DFT results

We ran AK13 on Ac3LiNa2Sb3H3 in R32, #155 and found that its directionally averaged hole effective mass (harmonic mean) is 0.657 m₀.

When ordered Cs0.5Rb0.5HCl2 in I422, #97 is calculated with hybrid DFT (HSE06) (remark: doubtful), the directionally averaged hole effective mass (harmonic mean) is 1.727 m₀.

When KAgZnSeS in P-1 is calculated with DFT (PBEsol) (remark: doubtful: it relaxed to a cell whose proportions differ from the given one's by over 8%), the directionally averaged hole effective mass (harmonic mean) is 0.529 m₀, the VRH shear modulus G is 8.33 GPa, the Young's modulus E in the Hill approximation is 22.35 GPa, the Poisson's ratio (Voigt–Reuss–Hill average) is 0.342 and the longitudinal acoustic velocity (polycrystalline average) is 2.828 km s⁻¹.

We ran hybrid DFT (HSE06) on MgZn2Se3 in Cm and found that its directionally averaged hole effective mass (harmonic mean) is 0.383 m₀ and its MgSe–ZnSe mixing energy (R3m endmembers as reference) is 10.63 meV/atom.